Calculated properties

HfZr2WN4 (P2/m) was studied in r2SCAN, where its mean distance between the tungsten site and the 6 closest atoms equals 2.241 Å.
Ta2WCN2 (Cm) was studied in r2SCAN, where its mean distance between the tungsten site and the 6 closest atoms equals 2.204 Å.